DFT results

| Crystal | Symmetry | System | Theory | Remark | Specific surface energy [J m-2] |
|---|---|---|---|---|---|
| Y2AuAg3 | P4mm, #99 | (110) surface plane, 5.2 Å thick | SOGGA | doubtful: it includes the strain energy of another functional's geometry | 1.1 |
| YAlC | Cmcm, #63 | (110) surface plane, 6.5 Å thick | HISS | doubtful: it includes the strain energy of another functional's geometry | 2.0 |
| BaZn2Si2 | I4/mmm | (100) surface, 8.9 Å film | PBEsol | - | 0.9 |
| CrCuAl | P4/nmm, #129 | (001) surface plane, 8.4 Å thick | r²SCAN | - | 1.9 |
| rubidium hexafluorobismuthate (RbBiF6) | R-3, #148 | (11-20) surface plane, 15.7 Å thick | HISS | doubtful: it includes the strain energy of another functional's geometry | 0.1 |
| YPt2Sn | P63/mmc, #194 | (10-10) surface plane, 11.7 Å thick | SevenNet-l3i5 (machine-learned potential) | - | 1.3 |
| Sr3BiS4 | I4/mmm, #139 | (100) surface plane, 15.0 Å thick | r²SCAN | - | 0.4 |
| Mg2Sc2Ag3 | R-3m, #166 | (0001) surface plane, 14.2 Å thick | PBEsol | - | 0.8 |
| Sc3Zr | P63/mmc, #194 | (0001) surface plane, 5.1 Å thick | HSE06 | doubtful: it includes the strain energy of another functional's geometry | 1.3 |
| UOs2 | P63/mmc, #194 | (10-10) surface plane, 14.0 Å thick | optPBE-vdW | doubtful: it includes the strain energy of another functional's geometry | 2.6 |
| AuAg | Pmma | (001) surface, 15.0 Å film | vdW-DF-cx | doubtful: it includes the strain energy of another functional's geometry | 1.4 |
| Rb2AgPS4 | P-1, #2 | (001) surface plane, 10.1 Å thick | PET-OMAD-S (machine-learned potential) | - | 0.1 |